First-principles data

formula; symmetry; system; functional; nearest-neighbor distance of Tl at the dislocation core, charge state -1 [Å]; net atomic charge of Tl at the dislocation core from Löwdin population analysis, charge state -1 [e]; lowest-energy site to core center distance (q = -1) [Å]; excess Voronoi volume, in the undecorated dislocation core, of the lowest-energy site for defect charge -1 [%]
elemental silicon (Si); Fd-3m; Si-site Tl impurity at the 30-degree Shockley partial dislocation, Burgers vector 1/6⟨112⟩, line along ⟨110⟩, glide plane (111), core structure: glide set, with its core atoms paired along the line, one defect per 15.4 Å of line; DFT-r2SCAN; 2.54; -0.20; 3.2; 5.3